Simulation summary

formula & space group & functional & remark & shear modulus (Hill average) [GPa] & Young's modulus (Hill average) [GPa] & Poisson's ratio (Hill average) & longitudinal speed of sound in a polycrystal [km/s] & transverse speed of sound in a polycrystal [km/s] & elastic Debye temperature [K] \\
\hline
monoclinic Ge₆SSe₃Te₂ & C2/m & PBEsol & - & 43.96 & 106.1 & 0.207 & 4.570 & 2.777 & 319.8 \\
monoclinic In₅Ga₃ & C2/m & SevenNet-0 (machine-learned potential) & doubtful & 2.49 & 7.30 & 0.464 & 2.396 & 0.617 & 71.88 \\